DFT results

According to DFT (r2SCAN), ZnMgSiO4 (C2/m) has a density of 4.113 g/cm3, a mean nearest-neighbor separation of 1.770 Å, a cell length a of 10.27 Å, a unit cell dimension b of 5.944 Å, a c of 4.807 Å and a conventional unit cell angle β of 90.01 °.

At the DFT (PBE) level, the (110) surface of CsI (Fm-3m) (13.9 Å film) shows a CBM depth below vacuum of 1.70 eV. In experiments on CsI (Pm-3m), the electron affinity is 0.1 eV.

At the DFT (PBEsol) level, the (100) face of Al2CuCo (Pmn21) (4.1 Å film) shows a surface energy σ of 1.61 J m⁻².

At the SCAN level, Sn4Se5S3 (Cm) (remark: doubtful: it includes the strain energy of another functional's geometry) shows a formation enthalpy of -0.38 eV per atom.

According to DFT (LDA), Al2B3N2P3 (Cm) has a cell length a of 19.30 Å, a unit cell dimension b of 3.004 Å, a c of 4.096 Å, a density of 2.958 g/cm3, a mean nearest-neighbor separation of 1.764 Å and a conventional unit cell angle β of 101.4 °.

According to PET-MAD-S 1.6 (machine-learned potential), AuAgLi3F5 (Imm2) has an atomic volume of 10.7 Å³ per atom.

According to DFT (PBEsol), a (111)-oriented film of Ni (nickel) (about 12 Å thick, with Fe for the outermost Ni) has a near-Fermi-level density of states (DOS, window half-width ≈ 0.2 eV) of 1.470 states/eV per atom, a DOS spin polarization near E_F of -70.06 % and a maximum site-projected spin moment of 2.579 μ_B.

According to DFT (LDA), substitutional P (P_Sn) (site 1 of 2) in Sn (tin) (P63/mmc) (12.5% P) (remark: doubtful) has a near-Fermi-level density of states (DOS, window half-width ≈ 0.4 eV) of 0.212 states/eV per atom.